DFT results

- PbSi4C5 in P3m1, trigonal: PET-OMAD-S (machine-learned potential) bulk modulus K 183 GPa
- NbWTi2O8 in Immm, orthorhombic: PBEsol cell parameter a 5.792 Å, cell parameter along the b axis 6.617 Å, lattice parameter c 6.810 Å, ρ_calc 6.369 g/cm^3, average nearest-neighbor distance ⟨d_NN⟩ 1.970 Å
- Ni2SO6 in P42/mnm, tetragonal: PBE+U largest single-site spin moment (m_max) 1.700 μB
- Hf2ZrTiO8 in P-4m2, tetragonal: optB88-vdW theoretical min. direct gap 2.383 eV
- ordered Cd0.5Zn0.5Te in P3m1, trigonal: B3PW91 theoretical min. direct gap 1.953 eV
- TiWCN in P3m1, trigonal: PBE mean density of states in a window of roughly ±0.2 eV centred on E_F 0.342 states/eV per atom
- ordered Ge1.5Si1.5Sb4 in Pm, monoclinic: PBEsol theoretical electronic band gap 0.00 eV
- Y2Sc3N5 in C2/m, +3% biaxial strain in the (100) plane, other dimensions held: PBEsol energy difference ΔE with respect to the unstrained lattice 29.97 meV per atom, mean in-plane stress σ_∥ (positive = tensile) 12.21 GPa